Simulation summary

S substituting for Sc at the coincidence interface of Al3Sc(111) with N-terminated wurtzite AlN(000-1), 1.16 nm² of interface per solute atom, surface cell ratio 4:13, relative rotation 13.9°, residual AlN strain 3.2% / 3.2%
functional: r²SCAN
remark: not checked against measurements; an idealized interface, with no sites tried inside the AlN; the conductor would break within itself first; the fracture surfaces are metastable
EFS^seg, bulk Al3Sc substitutional site to Al3Sc fracture surface (negative if bound): -3.73 eV